{"formula": "Bi₂OS₂", "sg": "Ibam, orthorhombic", "xc": "r2SCAN+D3(BJ)", "volume per atom [Å³/atom]": 21.6}
{"formula": "Ni₅Al₃", "sg": "Cmmm, orthorhombic", "xc": "GGA-PBEsol", "volume per atom [Å³/atom]": 11.3}
{"formula": "CoCuGa2", "sg": "I-4m2", "xc": "MACE-MPA-0 (machine-learned potential)", "volume per atom [Å³/atom]": 12.8}
{"formula": "YScIrZn", "sg": "F4̄3m, cubic", "xc": "r²SCAN", "volume per atom [Å³/atom]": 19.2}
{"formula": "NiAuSn", "sg": "I4/mmm", "xc": "r2SCAN+rVV10", "volume per atom [Å³/atom]": 17.0}
{"formula": "TiMo₂NbC₄", "sg": "Pmm2, orthorhombic", "xc": "GGA-PBEsol", "volume per atom [Å³/atom]": 10.3}
{"formula": "ScWN₃", "sg": "Ama2, orthorhombic", "xc": "r²SCAN", "volume per atom [Å³/atom]": 13.2}
{"formula": "CuAgHgSnSe₂Te₂", "sg": "C2, monoclinic", "xc": "HSE", "volume per atom [Å³/atom]": 29.3}